Computed values

formula & space group & system & method & remark & result \\
\hline
CuInSn$_2$O$_6$ & R3 & -3% [0001] uniaxial strain & MVS & - & DOS within ~0.2 eV of E$_F$ 0.747 states/eV per atom \\
TlPtBiO6 & P312 & - & DFT (PBEsol) & - & DOS within ~0.2 eV of E$_F$ 0.188 states/eV per atom \\
Hf$_2$Ge & I4/mcm & +0.8% (110) biaxial strain & r2SCAN+SOC & doubtful & DOS within ~0.2 eV of E$_F$ 0.368 states/eV per atom \\
P$_2$Br$_3$I$_3$ & P$\bar{6}$ & under 3 GPa pressure & r2SCAN+rVV10 & - & DOS within ~0.2 eV of E$_F$ 0.923 states/eV per atom \\
AuSbTe2 & Cmmm & - & WC & - & DOS within ~0.2 eV of E$_F$ 0.469 states/eV per atom; modulus of rigidity (Hill average) 24.52 GPa; polycrystalline Young's modulus (Hill) 66.58 GPa; polycrystalline Poisson's ratio ν (Hill average) 0.357; polycrystalline longitudinal sound velocity 3.503 km s⁻¹; transverse elastic wave velocity in the polycrystal 1.650 km s⁻¹ \\
RhCo$_3$Ag$_2$ & Amm2 & - & HISS & - & DOS within ~0.2 eV of E$_F$ 0.287 states/eV per atom; degree of spin polarisation around E$_F$ -4.53 %; max. atomic spin moment m$_s$ 2.392 Bohr magnetons \\
Rh$_8$Ge & I4/mmm & - & hybrid DFT (HSE06) & - & DOS within ~0.2 eV of E$_F$ 1.086 states/eV per atom \\
Sc$_4$PtNi$_2$Al & R$\bar{3}$m & -1.5% (0001) biaxial strain & SG4 & - & DOS within ~0.2 eV of E$_F$ 0.689 states/eV per atom; strain-induced change in total energy 4.946 meV atom⁻¹; average in-plane stress (σ$_{xx}$ + σ$_{yy}$)/2 (tensile > 0) -3.091 GPa \\
CrPt4Zn & P4/mmm & - & SOGGA11 & not the ground state & DOS within ~0.2 eV of E$_F$ 0.745 states/eV per atom; degree of spin polarisation around E$_F$ 6.12 %; max. atomic spin moment m$_s$ 0.365 Bohr magnetons \\
Ti$_3$S$_5$Se & P3m1 & - & DFT (LDA) & - & DOS within ~0.2 eV of E$_F$ 0.650 states/eV per atom \\
CoPt2 & I4/mmm & - & WC & - & DOS within ~0.2 eV of E$_F$ 0.905 states/eV per atom; mean Fermi velocity ⟨v$_F$⟩ 4.466 10⁵ m/s; degree of spin polarisation around E$_F$ -46.17 %; max. atomic spin moment m$_s$ 1.959 Bohr magnetons \\
CrPdP & P$\bar{6}$2m & 120° spin configuration & rVV10 & - & DOS within ~0.2 eV of E$_F$ 0.867 states/eV per atom; max. atomic spin moment m$_s$ 2.707 Bohr magnetons; energy relative to the ferromagnetically initialized state 178.3 meV per Cr atom \\